Computed values

SiP2O7 (space group I-4) / DFT-PBE / energy of formation: -2.2 eV per atom
PbTe (space group Pm-3m) / r2SCAN+rVV10 / energy of formation: -0.2 eV per atom [experiment: PbTe (cubic, Fm-3m): formation enthalpy = -0.352 eV/atom]